Simulation summary

| Formula | Space group | Functional | Result |
|---|---|---|---|
| SrRhPdP2 | I-4m2 | r2SCAN meta-GGA | interband part of Im ε(ω) at a photon energy of 0.5 eV 41; interband part of Im ε(ω) at a photon energy of 0.75 eV 32; interband part of Im ε(ω) at a photon energy of 1 eV 23; interband part of Im ε(ω) at a photon energy of 1.25 eV 18; interband part of Im ε(ω) at a photon energy of 1.5 eV 18; interband part of Im ε(ω) at a photon energy of 2 eV 12 |
| Lu5GaS9 | P-1 | r2SCAN meta-GGA | density of states effective mass for electrons 0.88 m_0; N_C (300 K) 2.1e+19 per cm³; CB1–CB2 separation 0.06 eV; valence-band hole effective mass 0.94 m_0; density-of-states mass m_d* for holes 1.1 m_0; N_V (300 K) 2.7e+19 per cm³ |
| BaPtAl4Ge2 | R-3m | r2SCAN meta-GGA | plasma frequency ω_p 3.69 eV; RMS Fermi velocity 5.72 ×10⁵ m/s; figure of merit ρ_0λ 21.9 ×10⁻¹⁶ Ω m²; lowest plasma frequency ω_p 3.20 eV; maximum plasma frequency 3.91 eV; best-axis ρλ 19.5 ×10⁻¹⁶ Ω m² |
| Co(C4H6N8)(N3)2 | P-1 | r2SCAN+rVV10 | highest spin moment in any atom-centred sphere 2.46 Bohr magnetons |
| calcium sulfite hemihydrate (Ca2(SO3)2·H2O) | - | r2SCAN shifted to the HSE06 gap | absorption threshold for vertical transitions at α = 1 μm⁻¹ 6.93 eV; calculated absorption onset energy minus bandgap 0.18 eV; absorption threshold for vertical transitions at α = 10 μm⁻¹ 7.01 eV; direct absorption coefficient at 589 nm 0.00 per μm; theoretical maximum power conversion efficiency of a 0.5 μm thick solar cell from direct absorption 0.0 % |
| Mn2InTaO6 | R3 | r2SCAN+U | volume per atom 12 Å3/atom |
| Sc3ZrRh4 | R-3m | r2SCAN meta-GGA | E_f -1.0 eV/atom |
| YCuAg2 | Cmcm | r2SCAN meta-GGA | dip position in the reflection spectrum 410 nm; reflectance at the local minimum of the reflection spectrum 45 % |
| C12H12Cl3NO2 | P-1 | r2SCAN+rVV10 | average atomic basin volume of carbon from Bader analysis 8.0 Å^3; average atomic basin volume of hydrogen from Bader analysis 6.7 Å^3; average atomic basin volume of oxygen from Bader analysis 17.4 Å^3; average atomic basin volume of nitrogen from Bader analysis 10.5 Å^3; average atomic basin volume of chlorine from Bader analysis 27.2 Å^3 |
| Sm3Bi7 | Immm | r2SCAN+rVV10 | shortest Bi–Bi bond length 3.17 Å; minimum samarium–bismuth bond distance d_min 3.23 Å |
| KAgBiCl5 | C2/c | r2SCAN+rVV10 shifted to the HSE06 gap | index of refraction at 589 nm for light polarized 16° from the c-axis 1.94; refractive index for 589 nm light polarised at an angle of 34° to the a-axis 1.98; refractive index n along [010] at λ = 589 nm 1.99 |
| CsAu(NH3) | C2/c | r2SCAN meta-GGA | average atomic basin volume of cesium from Bader analysis 36.9 Å^3; average atomic basin volume of gold from Bader analysis 39.1 Å^3; average atomic basin volume of nitrogen from Bader analysis 18.9 Å^3; average atomic basin volume of hydrogen from Bader analysis 4.2 Å^3 |
| Na3LiSe2 | P-4m2 | HSE06 hybrid DFT | calculated energy gap 3.2 eV |
| TiV2Co | Immm | r2SCAN meta-GGA | lightness in the CIE L*a*b* color space 81; CIELAB red-green coordinate a* 0.00; colour coordinate b* 3; C* (CIELAB color) 3 |
| Hf3Fe8Al | R3m | r2SCAN meta-GGA | Hf 5d PDOS at E_F (states/eV/Hf atom) 0.32; Fe 3d PDOS at E_F (states/eV/Fe atom) 0.33; Al 3p PDOS at E_F (states/eV/Al atom) 0.27 |
| K3Pu3TeS8 | R-3m | r2SCAN+rVV10 | VBM offset between the two spin channels 1.28 eV; width of the fully spin-polarized energy window above the CBM 0.15 eV |